Simulation summary

Task: estimate the r2SCAN shifted to the HSE06 gap result for rhombohedral PuAc3K4O8 [R-3m].
Answer: refractive index at 589 nm (across c) 1.94 and refractive index at 589 nm (along c) 1.82

Q: What does r2SCAN shifted to the HSE06 gap give for orthorhombic ordered Na0.5Li0.5ScF4 [Cmmm]?
A: The refractive index at 589 nm (along a) is 1.49, the refractive index at 589 nm (along b) is 1.42 and the refractive index at 589 nm (along c) is 1.47.

Task: estimate the r2SCAN+rVV10 shifted to the HSE06 gap result for trigonal ThLi2Br6 [P-31m].
Answer: refractive index at 589 nm (across c) 1.92 and refractive index at 589 nm (along c) 1.87

Task: estimate the r2SCAN shifted to the HSE06 gap + SOC result for rhombohedral PbCaNa2F6 [R3].
Answer: refractive index at 589 nm (across c) 1.57 and refractive index at 589 nm (along c) 1.56

Q: What does r2SCAN shifted to the HSE06 gap give for monoclinic HfAg3F7 [Cm]?
A: The refractive index at 589 nm (perpendicular to the bc plane) is 1.67, the refractive index at 589 nm (along b) is 1.71 and the refractive index at 589 nm (along c) is 1.73.

Task: estimate the r2SCAN shifted to the HSE06 gap result for rhombohedral SrNa2GeS4 [R3c].
Answer: refractive index at 589 nm (across c) 2.13 and refractive index at 589 nm (along c) 2.17

Q: What does r2SCAN+rVV10 shifted to the HSE06 gap give for rhombohedral Mn3PS8 [R-3m]?
A: The refractive index at 589 nm (across c) is 3.19 and the refractive index at 589 nm (along c) is 3.58.

Q: What does r2SCAN+rVV10 shifted to the HSE06 gap give for C10H10Br2HgN6O2 [P-1]?
A: The refractive index at 589 nm (at 35° from a) is 1.67, the refractive index at 589 nm (at 30° from c) is 1.95 and the refractive index at 589 nm (at 32° from b) is 2.10.

Task: estimate the r2SCAN+rVV10 shifted to the HSE06 gap result for (NO2)ClO4 [C2/c].
Answer: refractive index at 589 nm (along b) 1.56, refractive index at 589 nm (at 10° from c) 1.58 and refractive index at 589 nm (at 14° from a) 1.89

Q: What does r2SCAN+rVV10 shifted to the HSE06 gap give for monoclinic C6H5BrN2O [P2_1/c]?
A: The refractive index at 589 nm (at 44° from c) is 1.56, the refractive index at 589 nm (along b) is 1.92 and the refractive index at 589 nm (at 36° from a) is 2.03.

Task: estimate the r2SCAN+rVV10 shifted to the HSE06 gap result for C10H18Cl3EuN2O5 [P-1].
Answer: refractive index at 589 nm (at 25° from a) 1.69, refractive index at 589 nm (nearly perpendicular to the ab plane) 1.82 and refractive index at 589 nm (at 10° from b) 1.89

Q: What does r2SCAN+rVV10 shifted to the HSE06 gap give for Na(NH3)2NH2 [C2221]?
A: The refractive index at 589 nm (along a) is 1.56, the refractive index at 589 nm (along b) is 1.65 and the refractive index at 589 nm (along c) is 1.55.